| compound | space group | system | functional | remark | result |
|---|---|---|---|---|---|
| monoclinic ZrO2 | P21/c | Te on O's site, on the O site with 3 Zr neighbours at a mean 2.09 Å, net spin 0 μB at charge +8 and 1 μB at charge +7 | HSE | it has rearranged away from the named sites; one charge is never the lowest (negative U); an unsure charge correction | offset ΔQ of the potential energy curve minima for charge states +8 and +7 6.93 amu^½ Å; max. atomic displacement, +8/+7 0.84 angstrom |
| the reaction RhCp(CO)2* → Rh(cyclo[CCHCHCHCH])(CO)2* + H* on Rh(211) | - | - | optB88-vdW//rev-vdW-DF2 | the same calculation in rev-vdW-DF2 missed its lab check; the barrier may be too low, as DFT didn't follow the whole path; it probably has a faster way to split | apparent activation barrier, referenced to the gas-phase reactant -4.08 eV |
| ZB GaAs | - | interstitial C atom (C_i), charge 0, spin 1, about Cs symmetry, nucleus: C with 1 As at 1.84 Å and 2 Ga at 1.97 Å, part of the defect and with the most spin | PBEsol on HSE06 geometries | - | A_iso(¹³C) 31.8 MHz; b(¹³C) (where A∥ = a + 2b) 24.3 MHz; atomic spin population (Voronoi partitioning) 0.689 electrons |
| Ir(111) surface with a 1/4 ML (2×2) oxygen overlayer in fcc hollow sites | - | C atom (bonded to 3 H and C) of intact adsorbed Pt(MeCp)Me3, adsorption density 0.98 nm⁻² | r2SCAN on r2SCAN+rVV10 geometries | - | net Bader charge of the carbon atom in the ground state 0.08 e; Bader charge on core-ionised C, counting the hole's positive charge -1.13 e; core-hole-induced increase in the adsorbate's Bader electron count (overestimates CT) 0.47 |
| hydroxylated monoclinic HfO2(-111), with 2.3 terminal OH and 2.3 bridging OH per nm² | - | C atom (bonded to 3 H and C) of intact adsorbed acetic acid, coverage 0.76 per nm² | HSE06 ΔSCF on r2SCAN+rVV10 geometries | not checked against measurements; at best metastable, as a reacted form is lower | C 1s core-level shift with respect to C bound to 3 H and another C in gaseous AcOH -0.78 eV |
| 5-layer stack of WSe2 in AbA BcB AbA BaB CbC stacking | - | stacking listed bottom to top, anions in uppercase | LDA | not checked against measurements; the LDA lacks long-range dispersion | interlayer E_bind (per interface) 12.69 meV/Å^2 |
| reaction Mo(CH3C(CH2)(CH3)N)((CH3)3CN)(N(CH3)2)2* → Mo((CH3)3CN)(N(CH3)2)2* + CH3C(CH2)(CH3)N* on Mo(110) | - | - | r2SCAN+rVV10//rev-vdW-DF2 | the same calculation in rev-vdW-DF2 missed its lab check; only an estimate, as no saddle converged | intrinsic activation energy of the surface step, from the adsorbed reactant 0.92 eV |
| amorphous SiO2 with 4.1 OH per nm² | - | reaction O-H* + Ru(C6H6)(chd) → O-Ru(C6H6)(chd·H)* (Ru(C6H6)(chd) = (benzene)(1,3-cyclohexadiene)ruthenium), 1.45 nm² cell, gas at 10 Pa | transition-state theory on optB88-vdW//r2SCAN+rVV10 | r2SCAN+rVV10 missed its lab check on sticking probabilities; a lower path may exist; one patch of a glass that a learned potential made; the slab has a lower form | Arrhenius Ea of the reaction from the adsorbed state at 250 °C 0.64 eV; lg(k/s⁻¹) for the reaction starting from the adsorbed state, 250 °C 6.4; log10 of the reverse rate constant in s⁻¹ at 250 °C 4.0; lg(rf / s⁻¹) per site, reverse reaction excluded, T = 250 °C 3.6 |
| zinc-blende SiGe | F-43m | vacancy of Si next to interstitial H, an ordered alloy, charge 0, spin 1/2, about Cs symmetry, nucleus: Ge with 3 Si at 2.40 to 2.50 Å and 1 H at 2.75 Å, 3.71 Å from the atom with the most spin, mean of 2 alike | DD-PBE0 on HSE06 geometries | - | atomic spin population (Voronoi partitioning) 0.033 electrons |
| InN | #186 | Frank–Shockley partial, partial with b = 1/6⟨2-203⟩ bounding a (0001) stacking fault, ξ ∥ ⟨11-20⟩, lowest-energy core of those found, dipole supercell with cores 15 Å apart | HSE06 on r2SCAN geometries | not checked against measurements; the cell has little or no gap, so it may not be converged | average line energy of the In- and N-terminated dislocation cores, sum of core, elastic strain and fault terms 1.403 eV/Å |
| nitrogen substituting for oxygen in amorphous indium gallium zinc oxide (In:Ga:Zn = 1:1:2) | - | - | r²SCAN | a learned potential made the glass; not checked against measurements, and a related check on crystals missed; a single hole may be bound too weakly | SD of the (+1/0) CTL over sites 0.47 eV; SD of the (0/-1) CTL over sites 0.27 eV; SD over sites of the (+1/0) CTL above the VBM 0.47 eV; SD over sites of the (0/-1) CTL above the VBM 0.26 eV |
| low-density non-crystalline InGaZnO4 (mass density 5.53 g/cm³) | - | In atom (neighbours O at 2.06, 2.06, 2.09, 2.18 and 2.23 Å; nearest metal Zn at 2.89 Å; 3.54 Å from the defect) at an O vacancy holding one H (charge 0; as H on metal; the missing O was bonded to 1 In and 2 Ga; nearest metals Ga at 1.6 Å, In at 2.1 Å, Ga at 2.4 Å, In at 3.5 Å and Zn at 3.5 Å) | r²SCAN | a learned potential made the glass; this form is never the stable one in HSE06 | spin-up minus spin-down s-electron count in the atomic PAW sphere 0.001 electrons; atomic p spin population (PAW sphere) 0.003 electrons; on-site d spin population (PAW sphere) 0.003 electrons |